Simulation summary

| formula | system | functional | remark | result |
|---|---|---|---|---|
| reaction Ni(NH2)(g) + e⁻ → Ni⁻(g) + NH2(g) | - | r²SCAN-D4//ωB97X-D3(BJ) | not checked against measurements; the double hybrid and the other functionals disagree | minimum energy thermochemically required for the reaction at 0 K 1.82 eV |
| GaCl3 adsorbed on α-cristobalite SiO2(101) with a mixed termination of 2.4 trimethylsiloxy and 2.4 OH nm⁻² | intact molecule, surface coverage 0.61 nm^-2 | r²SCAN+rVV10 | distant slab atoms move, so it may depend on the cell's size; one of several forms of this termination | deformation energy of the substrate 0.46 eV; adsorbate distortion energy 0.30 eV; interaction term of the adsorption energy, with adsorbate and surface in their deformed geometries -1.96 eV; E_ads,nl (nonlocal dispersion part of the adsorption energy) -0.54 eV; change in zero-point energy upon adsorption 0.03 eV; highest normal-mode wavenumber of the adsorbate in the harmonic approximation 429 1/cm |
| gas-phase dissociative ionization e⁻ + BMeCl2 → BCl2⁺ + CH3 + 2 e⁻ | - | B2GP-PLYP-D3(BJ)//ωB97X-D3(BJ) | not checked against measurements | minimum energy thermochemically required for the reaction at 0 K 11.74 eV |
| non-crystalline GeSe2 | reaction Se-Se + HF → Se-F + H-Se of one molecule with one Se-Se bond, at one 2.36 Å bond picked as typical, with the attacked Se bonded to 1 Se and 1 Ge, and the leaving Se to 1 Ge and 1 Se at an angle of 98° to the bond | transition-state theory on r²SCAN+rVV10 | not checked against measurements; a learned potential made the glass; the attacked bond doesn't fully break; a higher saddle may lie on the way; no tunnelling or back reaction | log₁₀(k0/s⁻¹) at 25 °C, with the zero-point term absorbed into the prefactor k0 13.2; base-10 logarithm of the unimolecular rate constant in s⁻¹ for reaction of the pre-reactive complex at 400 °C -4.9; base-10 logarithm of the per-bond reaction rate in s⁻¹ under equilibrium with the gas phase (p = 1 bar, T = 400 °C) -8.5; log₁₀(k0/s⁻¹) at 400 °C, with the zero-point term absorbed into the prefactor k0 12.4; base-10 logarithm of the unimolecular rate constant in s⁻¹ for reaction of the pre-reactive complex at 900 °C 2.2; base-10 logarithm of the per-bond reaction rate in s⁻¹ under equilibrium with the gas phase (p = 1 bar, T = 900 °C) -2.3 |